Task: estimate the HSE06 result for CaLa4Si3O13 [P63].
Answer: computed E_g (direct) 6.49 eV and computed E_g (with SOC) 6.49 eV

Task: estimate the HSE06 result for Na2SnSe2O8 [#166].
Answer: computed E_g (direct) 4.64 eV and computed E_g (with SOC) 3.96 eV

Task: estimate the HSE06 result for TiCu4Te4 [#160].
Answer: computed E_g (direct) 0.49 eV and computed E_g (with SOC) 0.19 eV

Q: What does HSE06 give for Na2CdSnS4 [Pmn21]?
A: The computed E_g (direct) is 2.77 eV, the computed E_g (with SOC) is 2.77 eV, the mass per unit volume is 3.10 g/cm3 and the decomposition energy ΔE_d (compound minus competing phases) is 6 meV atom⁻¹.

Task: estimate the HSE06 result for KC3O4N3 [#15].
Answer: computed E_g (direct) 4.34 eV

Task: estimate the HSE06 result for Al2CaSe2S2 [#66].
Answer: computed E_g (direct) 4.44 eV

Q: What does HSE06 give for MoBi14O24 [#1]?
A: The computed E_g (direct) is 3.86 eV and the computed E_g (with SOC) is 3.47 eV.

Q: What does HSE06 give for La2ZnO4 [Pnma]?
A: The computed E_g (direct) is 4.44 eV and the computed E_g (with SOC) is 4.39 eV.

Task: estimate the HSE06 result for ordered ZnTe0.25Se0.75 [#160].
Answer: computed E_g (direct) 1.52 eV

Task: estimate the HSE06 result for Ir2Ga4In12O15 [#34].
Answer: computed E_g (direct) 2.41 eV and computed E_g (with SOC) 2.38 eV

Q: What does HSEsol give for scheelite-type rubidium pertechnetate?
A: The computed E_g (direct) is 5.14 eV, the computed E_g (with SOC) is 5.14 eV, the mass per unit volume is 3.72 g/cm3 and the decomposition energy ΔE_d (compound minus competing phases) is -160 meV atom⁻¹.

Q: What does HSE06 give for Sb2Te2S [Pnma]?
A: The computed E_g (direct) is 0.89 eV and the computed E_g (with SOC) is 0.49 eV.

Q: What does HSE06 give for titanyl sulfate [#62]?
A: The computed E_g (direct) is 3.72 eV.

Q: What does HSE06 give for kyawthuite (bismuth antimonate) [#15]?
A: The computed E_g (direct) is 4.52 eV and the computed E_g (with SOC) is 4.10 eV.

Q: What does PBE0 give for BeMgTe2 [#122]?
A: The computed E_g (direct) is 3.50 eV, the mass per unit volume is 4.36 g/cm3 and the decomposition energy ΔE_d (compound minus competing phases) is 40 meV atom⁻¹.

Task: estimate the HSE06 result for ordered MgSe0.5S0.5 [#122].
Answer: computed E_g (direct) 4.00 eV and computed E_g (with SOC) 3.93 eV